In2NAs (space group R3m), (11-20) surface, 3.9 Å film by PBEsol → theoretical VBM–CBM gap 1.32 eV
(100)-oriented cristobalite-type GeO2 surface (space group No. 92), 5.0 Å film by PBEsol → theoretical VBM–CBM gap 3.46 eV; vs measured: bulk GeO2 (rutile, P42/mnm): band gap = 4.6 eV